DFT results

- CdPd3O4 [Pm-3n]: r2SCAN reflectance at a wavelength of 450 nm 35 %, reflectance at a wavelength of 550 nm 34 %, reflectance at a wavelength of 633 nm 43 %, reflectance at a wavelength of 650 nm 45 %